Simulation summary

[PBEsol] MnPdPtNi9 (P4mm): mean atomic volume = 11.4 Å³/atom
[MACE-MPA-0 (machine-learned potential)] HgCd2S3 (P63mc): mean atomic volume = 26.6 Å³/atom